First-principles data

Formula & Space group & System & Theory & Result & observed \\
\hline
AlBaCuSi$_{2}$ & No. 119 & - & MACE-MPA-0 (machine-learned potential) & bulk modulus 60 GPa & - \\
Pd$_{5}$Si$_{4}$Ti & No. 123 & - & PBEsol & magnetic moment 0.1 μB/atom & - \\
F$_{4}$In$_{2}$Sn & No. 139 & - & LDA & calculated band gap 0.2 eV & - \\
CdCu$_{2}$PbS$_{2}$Se$_{2}$ & No. 5 & - & PET-OMAD-S (machine-learned potential) & lowest optical phonon at the zone centre (negative if imaginary) 48.81 cm⁻¹ & - \\
AlPO$_{4}$ (aluminium phosphate) & No. 82 & - & PBEsol & elastic constant C33 60.03 GPa; elastic constant C44 15.50 GPa; longitudinal speed of sound in a polycrystal 4.685 km/s; transverse speed of sound in a polycrystal 3.148 km/s; elastic Debye temperature 408.2 K & AlPO4 (α-quartz type, P3121): longitudinal speed of sound = 5.29 km/s (298 K, Hill average from single-crystal constants, ultrasonic pulse), transverse speed of sound = 3.55 km/s (298 K, Hill average from single-crystal constants, ultrasonic pulse), Debye temperature = 492.5 K (298 K, from elastic constants, ultrasonic pulse) \\
AgBa$_{2}$CuF$_{2}$Te$_{2}$ & No. 115 & 3 GPa & r²SCAN & change in volume -5.484 % & - \\
RhTa$_{2}$ & No. 140 & at the lattice parameters of Ta$_{2}$Co & MS-PBEl & density of states within about 0.2 eV of the Fermi level 0.586 states/eV per atom & - \\
BGa$_{5}$P$_{6}$ & No. 25 & - & PET-OMAD-S+D3(BJ) (machine-learned potential) & formation energy -0.3 eV/atom & - \\